Simulation summary

r²SCAN-L predicts that a neutral C interstitial (C_i) in rhombohedral Mo6BaTe8 (R-3, rhombohedral) (30-atom supercell, elemental reference states) (remark: doubtful: it includes the strain energy of another functional's geometry) has a formation energy of 2.58 eV. SCAN+rVV10 gives a neutral In monovacancy (V_In) (site 3 of 4) in orthorhombic In7NP6 (Imm2, orthorhombic) (28-atom supercell, elemental reference states) (remark: doubtful: it includes the strain energy of another functional's geometry) a formation energy of 4.67 eV. HSE06 gives a neutral S-on-Sn antisite in Cd2SnS2Se (P3m1) (24-atom cell, from the pure elements) (remark: doubtful: it includes the strain energy of another functional's geometry) a formation energy of 1.83 eV. r2SCAN predicts that a neutral Sr vacancy in SrZrN2 (R-3m) (52-atom cell, from the pure elements) (remark: doubtful) has a formation energy of 4.33 eV.